GGA-PBE run on ordered Hf0.25Zr0.75O2 in Amm2, orthorhombic, Nb_Zr center (site 1 of 2), on 1 of 6 sublattice sites finished: net spin magnetisation per cell = 1 Bohr magnetons, largest atomic spin magnetic moment = 0.732 Bohr magnetons
GGA-PBEsol run on magnesiochromite (magnesium chromite), neutral V_Mg center, 28-atom simulation cell (remark: not the ground state) finished: net spin magnetisation per cell = 22 Bohr magnetons, largest atomic spin magnetic moment = 2.675 Bohr magnetons
GGA-PBEsol run on B6P in R-3m, neutral B-on-P antisite, 28-atom cell (remark: doubtful: the moment doesn't fit the electron count, so bands are partly filled on this k-mesh) finished: net spin magnetisation per cell = 0.997 Bohr magnetons, largest atomic spin magnetic moment = 0.059 Bohr magnetons
r2SCAN+D3(BJ) run on Ga2Al4PAs5 in P3m1, trigonal, Be_Al center (site 1 of 4), 25% Be doping (remark: doubtful) finished: net spin magnetisation per cell = 0.000 Bohr magnetons, largest atomic spin magnetic moment = 0.000 Bohr magnetons
LDA run on FeCoC2O6 in R-3, rhombohedral, In_Co center, on 1 of 4 sublattice sites finished: net spin magnetisation per cell = 24 Bohr magnetons, largest atomic spin magnetic moment = 3.536 Bohr magnetons
PW91 run on NiO in R-3m, P substituting for O, 1 in 14 (remark: doubtful) finished: net spin magnetisation per cell = 0.005 Bohr magnetons, largest atomic spin magnetic moment = 1.353 Bohr magnetons
SCAN run on ordered In0.2Ga0.8N in I-4, tetragonal, neutral Ga_i center, 30-atom simulation cell finished: net spin magnetisation per cell = 1 Bohr magnetons, largest atomic spin magnetic moment = 0.143 Bohr magnetons
PBEsol+U run on Mn2O3 in Ia-3, neutral Mn vacancy (site 1 of 2), 40-atom cell finished: net spin magnetisation per cell = 57 Bohr magnetons, largest atomic spin magnetic moment = 3.930 Bohr magnetons
HSE run on zincblende Si0.5Ge0.5, neutral F_i center, 32-atom simulation cell (remark: doubtful) finished: net spin magnetisation per cell = 0.496 Bohr magnetons, largest atomic spin magnetic moment = 0.075 Bohr magnetons
r2SCAN+rVV10 run on ordered Al1.5Ga0.5O3 in R-3, rhombohedral, neutral V_Al center (site 1 of 2), 40-atom simulation cell finished: net spin magnetisation per cell = 3 Bohr magnetons, largest atomic spin magnetic moment = 0.296 Bohr magnetons
LAK run on CrN in I4/mmm, neutral Cr vacancy, 32-atom cell finished: net spin magnetisation per cell = 3.136 Bohr magnetons, largest atomic spin magnetic moment = 2.606 Bohr magnetons
r²SCAN run on YScTa2O8 in P2, F substituting for O (next to 2 Ta and 1 Y), 6.25% F finished: net spin magnetisation per cell = 1 Bohr magnetons
GGA-PBE run on TiSiC2 in P63mc, neutral H interstitial, 32-atom cell (remark: doubtful) finished: net spin magnetisation per cell = 0.224 Bohr magnetons, largest atomic spin magnetic moment = 0.039 Bohr magnetons
GGA-PBE run on Ga6P3As2Sb in P3m1, trigonal, Fe_Ga center (next to 3 As and 1 P), 16.7% Fe doping (remark: doubtful: the moment doesn't fit the electron count, so bands are partly filled on this k-mesh) finished: net spin magnetisation per cell = 3.326 Bohr magnetons, largest atomic spin magnetic moment = 2.806 Bohr magnetons
TPSS run on YLuTa2O8 in P2, monoclinic, Ti_Ta center (site 2 of 2), on 1 of 4 sublattice sites finished: net spin magnetisation per cell = 1 Bohr magnetons, largest atomic spin magnetic moment = 0.118 Bohr magnetons
vdW-DF-cx run on WSSe in P3m1, neutral W-on-Se antisite (site 2 of 4), 36-atom cell (remark: doubtful: the moment doesn't fit the electron count, so bands are partly filled on this k-mesh) finished: net spin magnetisation per cell = 0.980 Bohr magnetons, largest atomic spin magnetic moment = 0.535 Bohr magnetons
r²SCAN run on InScO3 in R32, rhombohedral, neutral V_Sc center, 40-atom simulation cell finished: net spin magnetisation per cell = 3 Bohr magnetons, largest atomic spin magnetic moment = 0.512 Bohr magnetons
LDA run on ordered Hf0.5Zr0.5O2 in P-4m2, tetragonal, neutral Li_i center, 24-atom simulation cell (remark: doubtful) finished: net spin magnetisation per cell = 0.010 Bohr magnetons, largest atomic spin magnetic moment = 0.001 Bohr magnetons
GGA-PBEsol run on ordered In0.5Al0.5N in Pmc21, orthorhombic, neutral V_In center, 32-atom simulation cell finished: net spin magnetisation per cell = 3 Bohr magnetons, largest atomic spin magnetic moment = 0.431 Bohr magnetons
r²SCAN run on ordered W0.5Mo0.5Se2 in P-6m2, hexagonal, Ta_W center, on 1 of 4 sublattice sites (remark: doubtful: the moment doesn't fit the electron count, so bands are partly filled on this k-mesh) finished: net spin magnetisation per cell = 0.625 Bohr magnetons, largest atomic spin magnetic moment = 0.123 Bohr magnetons
LDA run on MgSnO3 in R3m, Al substituting for Sn, under +2% of biaxial strain in the (0001) plane (on the ordered crystal's own axes), 1 in 7 finished: net spin magnetisation per cell = 1 Bohr magnetons, largest atomic spin magnetic moment = 0.107 Bohr magnetons
LDA run on SnGe2SiO8 in Cmm2, Bi substituting for Ge (site 1 of 2), 1 in 4 (remark: doubtful) finished: net spin magnetisation per cell = 0.000 Bohr magnetons, largest atomic spin magnetic moment = 0.000 Bohr magnetons
GGA-PBEsol run on In2GaAlO6 in P-6m2, hexagonal, Pb_In center, on 1 of 6 sublattice sites (remark: doubtful: the moment doesn't fit the electron count, so bands are partly filled on this k-mesh) finished: net spin magnetisation per cell = 0.680 Bohr magnetons, largest atomic spin magnetic moment = 0.111 Bohr magnetons
r²SCAN run on ordered W0.75Mo0.25O3 in P4, tetragonal, vanadium-on-tungsten substitution (site 1 of 3), on 1 of 6 sublattice sites (remark: doubtful) finished: net spin magnetisation per cell = 0.987 Bohr magnetons